Simulation summary

With DD-RSH-CAM, we obtain for an interstitial Mn atom in Al₄Sb₃As (P4̄3m) (ordered alloy) (remark: a lower state may be missing; spin-orbit coupling matters here, and is left out; a less sure level; less sure for a partly filled d or f shell; this method missed its lab check) a transition level above valence band (+2/+1) of 0.89 eV and a transition level below conduction band (+2/+1) of 0.59 eV.
Calculations on the CCCHCCF* → CCCHCC* + F* step on a θ-CuAl₂(101) slab with mixed Al/Cu termination with r2SCAN+rVV10//rev-vdW-DF2 (remark: not checked against measurements) yield a reaction energy (each species adsorbed separately) of -1.88 eV.
Calculations on ScBr₃ on Al/Sc-terminated Al₃Sc(111) with 10.3 preadsorbed H atoms/nm² (1.16 nm² surface supercell) with rev-vdW-DF2 yield a shortest bond from adsorbate Sc to surface Al of 2.91 Å, a shortest bond from adsorbate Br to surface Sc of 2.84 Å and a Sc-Br bond length within the adsorbate of 2.58 Å.
Calculations on the aqueous cleavage of the Si-O bond of Si(OSiH3)(OH)2-OSiH3 (a cluster model of SiO2) by OH⁻ (2 further explicit waters, etchant at 1 mol/L, associative path) with r2SCAN-D4/SMD//B3LYP-D4 (remark: this method missed its lab check; the change with temperature is unreliable) yield a log10 of the Eyring rate per bond in s⁻¹ (80 °C, 1 mol/L of etchant) of 4.6.
With HSE06, we obtain for Al on Ti's site in tetragonal SrTiO3 (I4/mcm) (net spin 1 μB at charge 0 and 0 μB at charge -1) (remark: one charge is never the lowest (negative U); depends on the cell's size; may include a distortion of the host itself; from an extrapolated curve; such barriers missed their lab check, and real ones can be far lower) a Marcus capture barrier (electron capture at charge 0) of 0.93 eV, a classical capture barrier from the configuration-coordinate curves (hole capture at charge -1) of 0.12 eV and a Marcus capture barrier (hole capture at charge -1) of 0.13 eV.
Calculations on Hg on Ge's site in rutile GeO2 (P42/mnm) (charge +1, spin 1/2, about D2h symmetry, nucleus: O with 2 Ge at 1.83 Å and 1 Hg at 2.08 Å, 2.08 Å from the atom with the most spin, mean of 2 alike) with HSE06 yield a principal ¹⁷O hyperfine value (smallest in size) of -48.7 MHz, a principal ¹⁷O hyperfine value (middle in size) of -49.8 MHz, a principal ¹⁷O hyperfine value (largest in size) of -169 MHz and a core-polarization part of the isotropic ¹⁷O hyperfine coupling of 32.9 MHz.
With rev-vdW-DF2, we obtain for HfS₂ under PtSSe (Se-Pt-S from the bottom), AbC BaC-stacked bilayer (stacking listed bottom to top, anions in uppercase, layers strained to a common in-plane lattice constant) (remark: not checked against measurements) a valence band maximum relative to the vacuum above of -6.557 eV and a conduction band minimum relative to the vacuum above of -6.168 eV.
With r²SCAN, we obtain for Pd migration by the vacancy mechanism in TiTaN2 (I41/amd) (an ordered alloy, on N's site, paired with a vacancy of N) (remark: this method missed its lab check; diffusion in real samples may be far faster) an activation energy of diffusion with equilibrium vacancies (against N2) of 4.46 eV.
Calculations on an O atom (of a hydroxyl; neighbours Zn at 1.97 Å (which has 4 O), Zn at 2.06 Å (4 O), Ga at 2.10 Å (5 O); H at 0.984 Å; 0.98 Å from the defect) at interstitial H (charge +1; as a hydroxyl; nearest metals Zn at 2.3 Å, Zn at 2.5 Å, Ga at 2.7 Å, Ga at 3.0 Å and In at 3.0 Å) in a-InGaZnO₄ obtained at a quenching rate of 270 K ps⁻¹ (spectrum broadened by 1 eV, photon energies calibrated using the experimental ZnO peak) with LAK with a full core hole on r2SCAN geometries (remark: such values missed their lab check; a learned potential made the glass) yield an onset of the O K-edge absorption (where the cross-section reaches 0.25 Mb) of 533.87 eV, a centroid of the O K-edge absorption (over 528 to 548 eV) of 539.52 eV, a peak energy of the O K-edge absorption (1st of 2 peaks) of 536.4 eV and a peak energy of the O K-edge absorption (2nd of 2 peaks) of 539.0 eV.
With harmonic transition-state theory on rev-vdW-DF2, we obtain for the reaction MoH2Cp2* → MoHCp2* + H* on Si-terminated tetragonal MoSi2(112) precovered with 3.6 N(CH3)2 per nm² (1.65 nm² cell) (remark: this method missed its lab check on clean surfaces' barriers; any barrier to entering the layer is left out; may be too fast, as any rise to the separated fragments isn't counted) a log10 of the reaction probability per collision from the gas (300 °C, if the layer doesn't block it) of -7.5.
With rev-vdW-DF2, we obtain for an ordered monolayer of the amine C18H39N (R-NH2 → RNH2*, R = octadecyl) on bare GaN(10-10) (2.43 molecules per nm², 2 per cell) (remark: this kind of calculation missed its lab check; such changes were mostly too negative; protons moved, so the layer isn't quite the equation's product) a change in work function on coating (the step in the vacuum level, with no band bending) of -0.54 eV.
With HSE06, we obtain for O-site N in amorphous Ga-Zn mixed oxide ([Ga]:[Zn] = 5:1) (average over sites) (remark: a learned potential made the glass; not checked against measurements, and a related check on crystals missed; a single hole may be bound too weakly) an effective correlation energy U of 0.02 eV.